ωB97M-V//ωB97X-D3(BJ) predicts that gaseous TeEt2 (name: diethyltellurium) (remark: the ion is at best metastable) has a Te 5p contribution to the orbital occupied by the extra electron in the fragmented anion of 96 % and an RMS radius of the excess-electron orbital in the fragmented anion of 1.8 Å.

ωB97M-V//ωB97X-D3(BJ) predicts that gaseous TeH(NHMe) (name: hydrido(methylamido)tellurium) has a Te 5p contribution to the orbital occupied by the extra electron in the fragmented anion of 99 % and an RMS radius of the excess-electron orbital in the fragmented anion of 1.7 Å.